First-principles data

Compound & System & Functional & Remark & Log10 of the equilibrium fractional coverage by the intact molecule, ignoring reactions (250 °C) \\
\hline
bare Ru(0001) surface & (1-ethyl-1,4-cyclohexadiene)(ethylbenzene)ruthenium adsorbed on a full inhibitor layer of (dimethylamino)trimethylsilane (bound by SiMe3(NMe2) → SiC5H14N* + ½ H2; 1.9 per nm²), at a gas pressure of 10 Pa, in a 1.57 nm² simulation cell & transition-state theory on rev-vdW-DF2//r2SCAN+rVV10 & not checked against measurements; with estimated vibrations & -14.2 \\
amorphous SiO$_{2}$ with 4.1×10¹⁴ OH/cm² & thiophene adsorbed, at a gas pressure of 10 Pa, in a 1.45 nm² simulation cell & transition-state theory on rev-vdW-DF2//r2SCAN+rVV10 & not checked against measurements; one patch of a glass that a learned potential made; the reference surface relaxed to a lower form; the slab has a lower form & -6.3 \\
amorphous Si$_{3}$N$_{4}$ with 4.3×10¹⁴ cm⁻² NH$_{2}$ and 4.3×10¹⁴ cm⁻² NH & benzenethiol adsorbed, at a gas pressure of 10 Pa, in a 1.16 nm² simulation cell & transition-state theory on rev-vdW-DF2//r2SCAN+rVV10 & not checked against measurements; one patch of a glass that a learned potential made; the slab has a lower form & -6.7 \\
bare W(110) surface & tetrakis(dimethylamido)hafnium adsorbed on a full inhibitor layer of pyridine (bound by pyridine → C5H4N* + ½ H2; 4.7 per nm²), less one molecule per cell,, at a gas pressure of 10 Pa, in a 1.48 nm² simulation cell & transition-state theory on r2SCAN+rVV10 & not checked against measurements; with estimated vibrations & -5.0 \\
bare Mo(110) surface & tetrakis(dimethylamido)hafnium adsorbed on a full inhibitor layer of acetic acid (bound by AcOH → C2H3O* + O* + ½ H2; 3.9 per nm²), less one molecule per cell,, at a gas pressure of 10 Pa, in a 1.54 nm² simulation cell & transition-state theory on rev-vdW-DF2//r2SCAN+rVV10 & not checked against measurements; with estimated vibrations & -5.7 \\
bare TiN(100) slab & RuO4 adsorbed on a full inhibitor layer of butanethiol (bound by BuSH → C4H9S* + ½ H2; 5.6 per nm²), less one molecule per cell,, at a gas pressure of 10 Pa, in a 1.78 nm² simulation cell & transition-state theory on rev-vdW-DF2//r2SCAN+rVV10 & not checked against measurements; its electronic state is in doubt; the adsorbed precursor is ionized, so this holds only at about one per cell; the reference layer relaxed to a lower form; with estimated vibrations & -5.6 \\
amorphous Al2O3 with 7.2 OH per nm² & tetrakis(dimethylamido)hafnium adsorbed on a full inhibitor layer of aniline (bound by aniline + OH* → C6H6N* + H2O; 4.5 per nm²), less one molecule per cell,, 1.11 nm² cell, gas at 10 Pa & transition-state theory on optB88-vdW//r2SCAN+rVV10 & not checked against measurements; one patch of a glass that a learned potential made; the slab has a lower form; with estimated vibrations & -6.5 \\
bare Cu(111) & HfCl4 adsorbed on a full inhibitor layer of hexafluoroacetylacetone (enol) (bound by Hhfac → C5HO2F6* + ½ H2; 2.7 per nm²), 1.48 nm² cell, gas at 10 Pa & transition-state theory on optB88-vdW//r2SCAN+rVV10 & not checked against measurements; with estimated vibrations & -8.5 \\
amorphous HfO2 with 6.7 OH per nm² & HfI4 adsorbed on a full inhibitor layer of acetylacetone (enol) (bound by Hacac + OH* → C5H7O2* + H2O; 3.3 per nm²), 1.19 nm² cell, gas at 10 Pa & transition-state theory on rev-vdW-DF2//r2SCAN+rVV10 & not checked against measurements; one patch of a glass that a learned potential made; the adsorbed precursor has a lower state, perhaps behind a barrier; with estimated vibrations & -10.2 \\